| Formula | Symmetry | System | Method | Remark | Work function [eV] |
|---|---|---|---|---|---|
| CoPd3Ni3(1 1 0) slab | Imm2 | 10.6-Å-thick slab | PBEsol | - | 5.16 |
| TaMoS2Se2 | P2/m | two-dimensional crystal, layer count 1 | LDA | doubtful | 6.12 |
| Ag2CrO2(10-10) slab | P-3m1 | 10.1-Å-thick slab | HSE06 | - | 4.79 |
| TiAg2 | P6/mmm | (10-11) surface, 8.9 Å film | HSE06 | - | 4.20 |
| CuSnSb(11-20) slab | P3m1 | 4.0-Å-thick slab | LDA | - | 4.96 |
| NiAuSn2(1 0 0) slab | Pmmn | 7.7-Å-thick slab | HSE06 | - | 4.42 |
| TiBi2(1 0 1) slab | I4/mcm | 4.5-Å-thick slab | r2SCAN+rVV10 | - | 4.21 |
| Mo2SeTe3 | Pm | two-dimensional crystal, 2 ML | r2SCAN+D3(BJ) | doubtful | 4.51 |
| Mg3Y4Bi(11-20) slab | R-3m | 13.3-Å-thick slab | r2SCAN | - | 3.66 |
| Cr2ZrS4(0 0 1) slab | C2/m | 16.2-Å-thick slab | HSE06 | - | 4.67 |
| CoPdNi2(11-20) slab | P3m1 | 7.7-Å-thick slab | r2SCAN | - | 4.43 |
| delafossite YCuO2(10-10) slab | R-3m | 7.1-Å-thick slab | TASK | - | 4.35 |
| IrPt4Pd3(1 0 0) slab | I4/mmm | 9.7-Å-thick slab | r2SCAN | - | 5.41 |
| BaMgAg(1 0 0) slab | P4/nmm | 7.0-Å-thick slab | r2SCAN+SOC | - | 2.72 |
| CrPd3Au(0 0 1) slab | C2/c | 6.8-Å-thick slab | PBEsol | not the ground state | 5.12 |
| η-Ti3N2(11-20) slab | R-3m | 4.5-Å-thick slab | HSE06 | - | 2.97 |
| WSnS4 | Pmmn | two-dimensional crystal, 4 ML | HSE06 | - | 6.17 |
| MgY2Sc(1 1 0) slab | P4mm | 12.4-Å-thick slab | HSE06 | - | 3.14 |
| SrScPd2Al(1 0 0) slab | I-4m2 | 4.3-Å-thick slab | PBEsol | - | 3.08 |
| Sc2SiS | - | (11-20)-oriented slab, approx. thickness: 7 Å, orientation: {110} (parent cubic basis), substitution: In for outermost Sc | rev-vdW-DF2 | doubtful | 4.30 |
| WRh3 | Pmmn | (001) surface, 14.2 Å film | HSEsol | - | 5.11 |
| NbRh(0 1 0) slab | P21/m | 9.1-Å-thick slab | HSE03 | - | 4.49 |
| Pd5Cu2Sb(1 0 0) slab | I4/mmm | 8.1-Å-thick slab | HSE06 | - | 4.74 |
| Bi2In2Sb2Te9 | - | Sn substituting for Bi in a sheet, 1 in 4 | PBEsol | - | 4.95 |
| Zr2Co2Cu(1 0 0) slab | P4/mbm | 13.2-Å-thick slab | HSE06 | - | 3.57 |
| Co3PdNi2(11-20) slab | P-6m2 | 7.6-Å-thick slab | HSE06 | doubtful: the run may have ended in a false, metastable or unconverged electronic or spin state | 4.21 |
| InBiO2(10-10) slab | P63/mmc | 11.6-Å-thick slab | r2SCAN+D3(BJ) | doubtful | 3.86 |
| BaTiH4 | R-3m | (11-20) surface, 5.2 Å film | BLYP | - | 0.98 |
| SbSe2 | - | two-dimensional crystal | PBEsol | - | 5.26 |
| MgYSc4(1 1 0) slab | P4/mmm | 9.4-Å-thick slab | MS1 | - | 2.91 |
| WAl | - | (001)-oriented slab, approx. thickness: 12 Å, orientation: {100} (parent cubic basis), substitution: Si for outermost Al | r2SCAN | - | 4.36 |
| W3Al8(1 0 0) slab | C2/m | 8.9-Å-thick slab | HSE03 | - | 4.16 |